Computed values

At the harmonic transition-state theory on rev-vdW-DF2 level, the reaction RhH(PF3)2* + H* → Rh(PF3)2* + H2* on Rh(111) (remark: this method missed its lab check on barriers; a bond is so stretched that an adsorbate may be little more than its pieces; a ligand is bound by another atom than usual; the barrier may be far too high, as the path may not begin at the reactant's lowest pose; no saddle was found on the path) shows a log10 of the site-normalized forward rate constant in s⁻¹ at unit coverages, 200 °C of 5.4, a log10 of the site-normalized forward rate constant in s⁻¹ at unit coverages, 300 °C of 7.6 and a log10 of the site-normalized forward rate constant in s⁻¹ at unit coverages, 400 °C of 9.2.
According to harmonic transition-state theory on rev-vdW-DF2, the reaction CH3C(CH2)CHC(CH3)CH2O* → dmpd* + O* on Ru(0001) (dmpd: 2,4-dimethylpentadienyl) (remark: this method missed its lab check on barriers) has a log10(kf/s⁻¹) at 200 °C of 6.6, a log10(kf/s⁻¹) at 300 °C of 7.9, a log10(kf/s⁻¹) at 400 °C of 8.8 and a log10 of the reverse rate constant in s⁻¹ at 300 °C, per site at unit coverages of -3.4.
According to harmonic transition-state theory on r2SCAN+rVV10//rev-vdW-DF2, the reaction MoO2F2* + B* → MoO2F* + BF* on Mo(110) (remark: the same calculation in rev-vdW-DF2 missed its lab check on barriers; the barrier may be too low, as DFT didn't follow the whole path; a lower minimum lies just before the saddle) has a log10 of the site-normalized forward rate constant in s⁻¹ at unit coverages, 200 °C of 7.3, a log10 of the site-normalized forward rate constant in s⁻¹ at unit coverages, 300 °C of 8.2 and a log10 of the site-normalized forward rate constant in s⁻¹ at unit coverages, 400 °C of 8.9.
At the harmonic transition-state theory on optB88-vdW//rev-vdW-DF2 level, the reaction H2* → 2 H* on Ir(111) precovered with 1.2 (EtCp) per nm² (1.61 nm² cell) (remark: the same calculation in rev-vdW-DF2 missed its lab check on clean surfaces' barriers; the saddle is mainly another motion than the bond's breaking) shows a log10(kf/s⁻¹) at 200 °C of 10.6, a log10(kf/s⁻¹) at 300 °C of 10.9, a log10(kf/s⁻¹) at 400 °C of 11.1, a log10 of the reverse rate constant in s⁻¹ at 300 °C, per site at unit coverages of 8.9 and a log10 of the unblocked reaction probability per gas-surface encounter at 300 °C (no blocking by the layer) of -1.0.
At the harmonic transition-state theory on rev-vdW-DF2 level, the SiH2* → SiH* + H* step on ruthenium/silicon-terminated CsCl-type RuSi(110) (remark: this method missed its lab check on barriers) shows a log10(kf/s⁻¹) at 200 °C of 9.3, a log10(kf/s⁻¹) at 300 °C of 10.0, a log10(kf/s⁻¹) at 400 °C of 10.5 and a log10 of the reverse rate constant in s⁻¹ at 300 °C, per site at unit coverages of 10.5.
According to harmonic transition-state theory on optB88-vdW//rev-vdW-DF2, the reaction NiCp(NO)* + H* → Ni(NO)* + CpH* on Ni/Si-terminated NiSi(111) (remark: the same calculation in rev-vdW-DF2 missed its lab check on barriers; the path may rise further; a lower path, on which other bonds change too, may exist; only an estimate, as no saddle converged; further bonds break past the saddle) has a log10 of the site-normalized forward rate constant in s⁻¹ at unit coverages, 200 °C of -4.9, a log10 of the site-normalized forward rate constant in s⁻¹ at unit coverages, 300 °C of -1.7, a log10 of the site-normalized forward rate constant in s⁻¹ at unit coverages, 400 °C of 0.5 and a log10 of the reverse rate constant in s⁻¹ at 300 °C, per site at unit coverages of -0.5.
According to harmonic transition-state theory on optB88-vdW//rev-vdW-DF2, the breakup of surface-bound SiClF into surface-bound SiCl and F fragments on (021)-oriented, Si-terminated C49 TiSi2 (crystal axes chosen so that a < c < b) (remark: the same calculation in rev-vdW-DF2 missed its lab check on barriers) has a log10(kf/s⁻¹) at 200 °C of 3.8, a log10(kf/s⁻¹) at 300 °C of 5.4, a log10(kf/s⁻¹) at 400 °C of 6.5 and a log10 of the reverse rate constant in s⁻¹ at 300 °C, per site at unit coverages of 4.3.
At the harmonic transition-state theory on optB88-vdW//rev-vdW-DF2 level, the reaction CH2CCH2* → CH2C* + CH2* on Si-terminated IrSi(011) (axes b < a < c) (remark: the same calculation in rev-vdW-DF2 missed its lab check on barriers) shows a log10(kf/s⁻¹) at 200 °C of 3.4, a log10(kf/s⁻¹) at 300 °C of 5.1, a log10(kf/s⁻¹) at 400 °C of 6.3, a log10 of the reverse rate constant in s⁻¹ at 300 °C, per site at unit coverages of 7.7 and a log10 of the reactive sticking coefficient at 300 °C of 0.0.
At the harmonic transition-state theory on RPBE//rev-vdW-DF2 level, the reaction CNH* → CN* + H* on Al/Ni-terminated NiAl(110) precovered with 6.4 CN per nm² (surface cell area 0.94 nm²) (remark: the layer rearranges into a higher form than its reference, and a lower one may exist) shows a log10(kf/s⁻¹) at 200 °C of -3.1, a log10(kf/s⁻¹) at 300 °C of -0.4, a log10(kf/s⁻¹) at 400 °C of 1.6 and a log10 of the reverse rate constant in s⁻¹ at 300 °C, per site at unit coverages of 2.5.
According to harmonic transition-state theory on rev-vdW-DF2, the reaction MoOCl2* → MoCl2* + O* on Mo/Si-terminated tetragonal MoSi2(110) (remark: this method missed its lab check on barriers) has a log10(kf/s⁻¹) at 200 °C of 5.1, a log10(kf/s⁻¹) at 300 °C of 6.6, a log10(kf/s⁻¹) at 400 °C of 7.6 and a log10 of the reverse rate constant in s⁻¹ at 300 °C, per site at unit coverages of 7.5.
At the harmonic transition-state theory on optB88-vdW//rev-vdW-DF2 level, loss of one Cl atom from adsorbed AlCl3 to the surface, forming AlCl2* and Cl*, on Al-terminated CuAl2(001) (θ phase) (remark: the same calculation in rev-vdW-DF2 missed its lab check on barriers) shows a log10(kf/s⁻¹) at 200 °C of 10.0, a log10(kf/s⁻¹) at 300 °C of 10.5, a log10(kf/s⁻¹) at 400 °C of 10.8, a log10 of the reverse rate constant in s⁻¹ at 300 °C, per site at unit coverages of 10.1 and a log10 of the reactive sticking coefficient at 300 °C of 0.0.
According to harmonic transition-state theory on r2SCAN+rVV10//rev-vdW-DF2, the reaction Ti(N(CH3)2)(NH2)* → Ti(N(CH3)2)(NH)* + H* on N/Ti-terminated TiN(100) (remark: the same calculation in rev-vdW-DF2 missed its lab check on barriers; the barrier may be too low, as DFT didn't follow the whole path) has a log10(kf/s⁻¹) at 200 °C of 5.1, a log10(kf/s⁻¹) at 300 °C of 6.4, a log10(kf/s⁻¹) at 400 °C of 7.4 and a log10 of the reverse rate constant in s⁻¹ at 300 °C, per site at unit coverages of 10.0.
According to harmonic transition-state theory on RPBE//rev-vdW-DF2, CHNH2(a) → NH2(a) + CH(a), Al3Sc(111), Al/Sc termination has a log10(kf/s⁻¹) at 200 °C of 3.0, a log10(kf/s⁻¹) at 300 °C of 4.9, a log10(kf/s⁻¹) at 400 °C of 6.2 and a log10 of the reverse rate constant in s⁻¹ at 300 °C, per site at unit coverages of 1.3.
At the harmonic transition-state theory on rev-vdW-DF2 level, SiI2OCH(CH2N(CH3)2)(CH3)_ad → dmap_ad + SiI2_ad at the (100) surface of Ni2Si (δ phase, Ni-terminated, b < a < c) (dmap: 1-dimethylamino-2-propoxide) (remark: this method missed its lab check on barriers; a lower path, on which other bonds change too, may exist) shows a log10(kf/s⁻¹) at 200 °C of -0.6, a log10(kf/s⁻¹) at 300 °C of 1.7 and a log10(kf/s⁻¹) at 400 °C of 3.3.
According to harmonic transition-state theory on RPBE//rev-vdW-DF2, SiH2N(C(CH3)(NCH(CH3)2))(CH(CH3)2)* → SiHN(C(CH3)(NCH(CH3)2))(CH(CH3)2)* + H* on Si-terminated CoSi2(111) has a log10(kf/s⁻¹) at 200 °C of 8.5, a log10(kf/s⁻¹) at 300 °C of 9.3, a log10(kf/s⁻¹) at 400 °C of 9.9 and a log10 of the reverse rate constant in s⁻¹ at 300 °C, per site at unit coverages of 7.3.
At the harmonic transition-state theory on r2SCAN+rVV10//rev-vdW-DF2 level, the elementary step AlH(CH3)2F* + * → Al(CH3)2F* + H* on Al3Ti(110) with Al termination (remark: the same calculation in rev-vdW-DF2 missed its lab check on barriers) shows a log10(kf/s⁻¹) at 200 °C of 12.7, a log10(kf/s⁻¹) at 300 °C of 12.6, a log10(kf/s⁻¹) at 400 °C of 12.5 and a log10 of the reverse rate constant in s⁻¹ at 300 °C, per site at unit coverages of 11.7.